Calculated properties

When CuIr₂LiSn₂Zr₂ (space group R3m) (temperature: 600, bands: hse06, carriers: holes, doping: 19) is calculated with perturbation theory (r2SCAN), the high-frequency dielectric constant ε_∞ used in the AMSET calculation is 20.6.
When Cu2SiTe3 (space group Cc) is calculated with r²SCAN, the net spin moment is 0.00 μB/atom.
When Mg3Cd5Se16 (space group R-3) (temperature: 300) is calculated with Boltzmann equation in PET-MAD, on a structure that the potential relaxed and DFT didn't, the average lattice thermal conductivity at 300 K from the Boltzmann transport equation with a machine-learned potential is 1.39 W m-1 K-1, the MLIP-BTE lattice thermal conductivity κ_L in the best-conducting direction at 300 K is 1.39 W m-1 K-1, the κ_L along the lowest-κ direction at 300 K (MLIP, BTE) is 1.38 W m-1 K-1, the κ_ph anisotropy ratio (max/min, 300 K, MLFF + BTE) is 1.01, the Tr(κ_L)/3 of the isotope-pure crystal at 300 K from the phonon Boltzmann equation with an ML interatomic potential is 1.40 W m-1 K-1 and the average phonon linewidth as a percentage of frequency at 300 K from a BTE calculation with a machine learning potential (MLP) is 2.93 %.
When MgSb₂Te₄ (space group R-3m) (temperature: 300, bands: hse06, carriers: electrons, doping: 19) is calculated with strained cells' levels (r2SCAN, without spin-orbit coupling), the conduction-band deformation potential is 2.1 eV.